Simulation summary

amorphous SiO2 with 4.1 OH per nm², tetrakis(dimethylamido)zirconium adsorbed on a full inhibitor layer of acetic acid (bound by AcOH + OH* → C2H3O2* + H2O; 3.4 per nm²), less one molecule per cell,, 1.45 nm² cell, gas at 10 Pa / transition-state theory on r²SCAN+rVV10 (remark: not checked against measurements; one patch of a glass that a learned potential made; the slab has a lower form; with estimated vibrations) / log10 of the equilibrium fractional coverage by the intact molecule, ignoring reactions (250 °C): -9.4